(001)-oriented PdGe contact on (111)-oriented germanium, with arsenic substituted for germanium at the interface (sheet concentration of 1.2×10¹⁴ atoms/cm²) was studied in r2SCAN meta-GGA (remark: the reference site may not be converged; an idealized interface; this method failed its lab check), where its energy change on moving the impurity from bulk germanium to the interface equals -1.02 eV, its interfacial segregation energy relative to bulk PdGe equals -0.57 eV and its dopant energy difference (PdGe interior minus Ge interior) equals -0.45 eV.
Within r²SCAN+rVV10, trigonal SrZn2P2 (0001) covered by hexagonal SrAg5 (10-10) is found to have a shortest film–substrate distance of 2.52 Å and an interface dipole potential of -0.94 eV.
Within r²SCAN+rVV10 with HSE06 band edges, M'-GdTaO4 (001) on top of monoclinic AlNbO4 (20-1) (remark: 4f levels left out) is found to have a valence-band edge of the film above that of the substrate of -1.23 eV and a conduction-band edge of the film above that of the substrate of -0.74 eV.
Within r2SCAN meta-GGA, the Ti5Si3/Si (001) interface, with In segregated at the interface is found to have a specific interface energy γ_i of 1.05 J m⁻².
the TaIr3/4H-SiC (0001) interface was studied in r²SCAN with HSE06 band edges (remark: this method failed its lab check), where its electron barrier height equals 1.93 eV and its hole barrier height equals 1.21 eV.
Within r²SCAN+rVV10, rhombohedral CaGa2As2 (10-14) covered by anti-ThCr2Si2-type La2BiO2 (103) is found to have a shortest film–substrate distance of 2.26 Å and an interface dipole potential of 0.03 eV.
the TiGe2/ZnO (0001) interface was studied in r2SCAN meta-GGA, where its specific interface energy γ_i equals -0.21 J m⁻².
the NbH2/AlN (10-10) interface was studied in r2SCAN meta-GGA, where its specific interface energy γ_i equals 2.34 J m⁻².
the interface of BaSn0.25Zr0.75O3 with BaTi0.5Sn0.5O3, coherently strained to (001)-oriented BaTi0.5Sn0.5O3 was studied in a dielectric-dependent hybrid+SOC, where its valence-band edge of the first layer above that of the second layer equals -0.339 eV, its calculated band gap E_g of the first layer equals 5.942 eV and its calculated band gap E_g of the second layer equals 4.799 eV.
cubic TiC (100)/pyrite-type RuTe2 (100) was studied in r²SCAN+rVV10 with HSE06 band edges (remark: this method failed a lab check: a barrier's change between two metals on one substrate), where its electron barrier height equals -0.38 eV and its hole barrier height equals 1.08 eV.
amorphous ZrO2 covered by largely disordered RuSc was studied in r²SCAN with HSE06 band edges (remark: a learned potential made the glass; doubtful), where its hole barrier height equals 4.19 eV.
the NbPt2/InAlAs2 (001) interface was studied in r2SCAN meta-GGA, where its specific interface energy γ_i equals 0.86 J m⁻².